DFT results

Calculations on Mo₄WAl (space group C2/m, no. 12) (+2% biaxial strain in (001), no Poisson relaxation) with HSE06 yield a calculated band-gap energy of 0.0 eV. With r2SCANh, we obtain for AgGaP₂Se₆ (space group P3̄1c, no. 163) (under biaxial strain of -1% in the (0001) plane) a calculated band-gap energy of 1.5 eV. In experiments on unstrained AgGaP2Se6 (β, trigonal), the band gap is 1.91 eV. With TASK, we obtain for Sn2Ge5Te7 (space group R-3m) (remark: doubtful: the gap is so narrow that the bands may be crossed or inverted) a calculated band-gap energy of 0.0 eV. With r2SCAN+D3(BJ), we obtain for C₂MgN₂Se₂ (space group P2₁/c, no. 14) (at 3 GPa) a calculated band-gap energy of 3.1 eV. Calculations on Au4Li4Ge (space group I4/mmm) with r2SCAN+SOC yield a calculated band-gap energy of 0.0 eV. With r²SCAN, we obtain for PbTi₂GeO₆ (space group Fm3̄m, no. 225) (at 8 GPa) a calculated band-gap energy of 2.1 eV. Calculations on CoPt₂Ni₈ (space group C2/m, no. 12) (under biaxial strain of +1% in the (010) plane) with HSE06 yield a calculated band-gap energy of 0.0 eV. With HSE06, we obtain for CsSiS₃ (space group P1̄, no. 2) a calculated band-gap energy of 3.3 eV. Calculations on LiAlSn₂O₆ (space group Pmm2, no. 25) with r²SCAN yield a calculated band-gap energy of 0.6 eV. With HSE06, we obtain for Cr3Co (space group Pm-3n) a calculated band-gap energy of 0.0 eV. Calculations on PbH₃Br (space group Cmc2₁, no. 36) with HSE06+D3 yield a calculated band-gap energy of 4.2 eV. With HSE06, we obtain for InGaCrAlO₆ (space group R3, no. 146) (↑↑ spin arrangement) a calculated band-gap energy of 4.0 eV. With r²SCAN, we obtain for GeSiO4 (space group Cmmm) a calculated band-gap energy of 4.1 eV. Calculations on C₇H₃F₂As (space group P2₁/m, no. 11) with r2SCAN+rVV10 yield a calculated band-gap energy of 2.5 eV. With HSE06, we obtain for Ga₅N₂Sb₃ (space group R3m, no. 160) a calculated band-gap energy of 0.0 eV. With AK13, we obtain for SnCdSeTe (space group P6₃mc, no. 186) a calculated band-gap energy of 1.1 eV. With evGW0@PBEsol, we obtain for BaPb2Te3 (space group P-3m1) a calculated band-gap energy of 1.8 eV. Calculations on Co₇Pt (space group Fm3̄m, no. 225) (under biaxial strain of +2% in the (001) plane) with PBEsol+DMFT yield a calculated band-gap energy of 0.0 eV. With DD-r2SCANH, we obtain for C₂H₄N₂S₂ (space group P2₁/c, no. 14) (at 3 GPa) a calculated band-gap energy of 3.9 eV. With HSE06, we obtain for RbZnAuTe₂ (space group Cmme, no. 67) (under biaxial strain of -2.4% in the (010) plane) a calculated band-gap energy of 2.3 eV. Calculations on pyrite-type IrSe₂ with PBEsol yield a calculated band-gap energy of 0.0 eV. Experiment gives IrSe2 (orthorhombic, Pnma) an optical gap of 1.0 eV (polycrystal, p-type, approximate value). With LDA, we obtain for Mn₃Ga (space group Pmm2, no. 25) a calculated band-gap energy of 0.0 eV. Measurements on Mn3Ga (tetragonal DO22, I4/mmm) find a band gap of 0 eV (a metal, no gap). With r²SCAN, we obtain for PdCu₂Te₆ (space group P3̄1m, no. 162) (+1.5% biaxial strain in (0001), no Poisson relaxation) a calculated band-gap energy of 0.0 eV. Calculations on Pb₃Cd₂S₃Te₂ (space group R3m, no. 160) (ε_[11̄00] = +1.5%, uniaxial) with r²SCAN yield a calculated band-gap energy of 0.8 eV. Calculations on SrAs₂Se₃S (space group P1, no. 1) (54% unlike-species pairs, P1 ordering) with SCAN yield a calculated band-gap energy of 1.3 eV. With r²SCAN, we obtain for IrPtRh₄Ni₂Al₈ (space group Imm2, no. 44) (ε_[001] = -4.5%, uniaxial) a calculated band-gap energy of 0.0 eV. With v2-sregTM, we obtain for MnMo₇ (space group P4/mmm, no. 123) (under biaxial strain of +0.8% in the (100) plane) a calculated band-gap energy of 0.0 eV. With OFR2, we obtain for TiFeSi2 (space group Fm-3m) (on the lattice of MnFeSi2) a calculated band-gap energy of 0.0 eV. Calculations on Ta₄V₅ (space group P3̄m1, no. 164) with HSE12s (remark: doubtful: it relaxed to a cell whose proportions differ from the given one's by over 8%) yield a calculated band-gap energy of 0.0 eV. Calculations on Rb₂GeBr₂I₂ (space group I4/mmm, no. 139) (under biaxial strain of -1% in the (001) plane) with HSE06 yield a calculated band-gap energy of 1.7 eV. With HSE06, we obtain for AgBC₄N₄ (space group P4̄3m, no. 215) a calculated band-gap energy of 6.1 eV. With vdW-DF, we obtain for MnPtCu₂ (space group P4/mmm, no. 123) (at 5 GPa) a calculated band-gap energy of 0.0 eV.